DFT results

We ran r2SCAN+rVV10 on LaY2Se4 in Cmcm and found that its optical reflectivity R at 450 nm is 21 %, its optical reflectivity R at 550 nm is 16 %, its optical reflectivity R at 633 nm is 14 % and its optical reflectivity R at 650 nm is 13 %.

When K<sub>3</sub>HgPb<sub>4</sub> in Pmmn is calculated with r2SCAN meta-GGA, the resistivity–mean free path product along the worst axis is 214 ×10⁻¹⁶ Ω m².

When NiNb3Se6 in P6322 is calculated with r2SCAN meta-GGA, the DOS at the Fermi level is 0.34 per eV per atom.

We ran r2SCAN meta-GGA on MgAg<sub>2</sub>Zn in Fm-3m (remark: metallic, and in good metals electrons carry most of the heat) and found that its carrier thermal conductivity at 300 K according to the Wiedemann–Franz law is 150 W m-1 K-1, its B/G ratio is 3.18, its speed of longitudinal sound waves is 4.04 km s⁻¹, its shear wave velocity is 1.90 km s⁻¹, its mean sound velocity v<sub>m</sub> is 2.14 km s⁻¹, its Debye temperature (Θ<sub>D</sub>) is 250 K and its lower limit of lattice thermal conductivity is 0.67 W m-1 K-1.